mBEEF gives orthorhombic SrLa2Al2 (space group Cmmm, no. 65) a N(E) within ~0.2 eV of E_F of 1.026 states/eV per atom.
HSE06+BSE predicts that monoclinic Lu2Si2O7 (space group C2/m, no. 12) has a refractive index at 589 nm including excitonic effects of 1.825. When Lu2Si2O7 (C2/m) is measured, the refractive index is 1.74 (Ce-doped).
PET-OMat-S (machine-learned potential) predicts that In3GaAlN5 (space group R3m) (-3% biaxial strain in the (10-10) plane) has a total energy per atom referenced to zero strain of 22.44 meV/atom and a mean in-plane normal stress in the tension-positive convention of -8.599 GPa.
HSE06 gives LaPd2Al (space group R-3m) a C13 of 61.72 GPa, a C33 of 114.7 GPa, a C44 of 24.77 GPa, an isotropic Poisson ratio (VRH) of 0.343, a longitudinal acoustic velocity (polycrystalline average) of 4.135 km/s and a v_t (polycrystal) of 2.020 km/s.
r2SCAN+rVV10 gives cubic Sc3AlO (space group Pm-3m, no. 221) an atomic volume of 16.6 Å³ per atom.
PBEsol gives trigonal HfZr3In2 (space group P-3m1, no. 164) a lowest optical-branch frequency at the BZ center (negative for an imaginary mode) of 63.54 cm⁻¹.
HSE12s predicts that cubic CaCu (space group Pm-3m, no. 221) (remark: without LO-TO splitting) has a highest optical phonon frequency at Γ of 148 cm⁻¹.
N12-SX gives orthorhombic YCoC2 (space group Amm2, no. 38) a theoretical E_g of 0.00 eV.
MVS predicts that rhombohedral Mg2YNbO6 (space group R3, no. 146) has a theoretical E_g of 4.40 eV.
rev-vdW-DF2 gives monoclinic Sn2Ge2Se2STe (space group Pm, no. 6) a bulk modulus of 26 GPa.
PBEsol predicts that tetragonal Cu2STe (space group P-4m2, no. 115) (ε_biax = +2.4% in the (100) plane, all other strains zero) has an electron-phonon coupling strength λ of 0.459 and an electronic mean free path ℓ at room temperature of 6.355 nm.
SG4 gives tetragonal AlRh (space group I4_1/amd, no. 141) (with the lattice vectors of AlCu) an in-plane ρλ product of 8.973 10⁻¹⁶ Ω m².
MACE-MPA-0 (machine-learned potential) predicts that trigonal ZrPd2O6 (space group P-31m, no. 162) has a formation energy per atom of -1.41 eV/atom.
HSE06 predicts that chalcopyrite CuGaTe2 (+1.5% uniaxial deformation along [001]) has a theoretical direct gap E_g,dir of 1.300 eV, a total energy per atom referenced to zero strain of 0.942 meV/atom and a uniaxial stress σ (positive in tension) of 0.733 GPa. Experiment gives unstrained CuGaTe2 (chalcopyrite, I-42d) a band gap of 1.24 eV.
HSE06 predicts that rhombohedral TaNiSi4 (space group R-3m, no. 166) has a N(E) within ~0.2 eV of E_F of 0.370 states/eV per atom.
PBEsol predicts that trigonal Ga2Al2N3P (space group P3m1, no. 156) (+2.4% uniaxial deformation along [1-100]) (remark: doubtful) has an electron-phonon resistivity at 300 K of 32.9 μΩ·cm.
GAM predicts that BaSr2NiS4 (space group C2/c) (remark: not the ground state) has a magnetic moment of 0.25 μ_B/atom.
optB88-vdW predicts that orthorhombic Ca2IrRhN2 (space group Pmmm, no. 47) has a N(E) within ~0.4 eV of E_F of 0.421 states/eV per atom.
rev-vdW-DF2 predicts that cubic Li3Tl (space group Fm-3m, no. 225) ((111) biaxial strain, ε = +1%) has a theoretical E_g of 0.00 eV.
PET-OMAD-S (machine-learned potential) predicts that La2YSn (space group P4/mmm) has an atomic volume of 28.7 Å³ per atom.
PBEsol predicts that GeSi4C4Sn (space group I-4) has a C33 of 281.4 GPa, a C44 of 157.9 GPa, an isotropic Poisson ratio (VRH) of 0.200, a Vickers hardness predicted by an empirical model of 18.44 GPa, a longitudinal acoustic velocity (polycrystalline average) of 8.530 km/s and a v_t (polycrystal) of 5.226 km/s.
r²SCAN gives Fr2TlInBr6 (space group Fm-3m) a cell length a of 11.67 Å, a crystallographic density D_x of 5.207 g cm⁻³ and an avg. NN distance r_NN of 3.024 Å.
r²SCAN gives tetragonal Mg2ZnN2 (space group I4/mmm, no. 139) an atomic volume of 11.8 Å³ per atom.
AM05 gives K2ScInI4Br2 (space group P-1) (remark: doubtful: it includes the strain energy of another functional's geometry) a formation energy per atom of -1.34 eV/atom.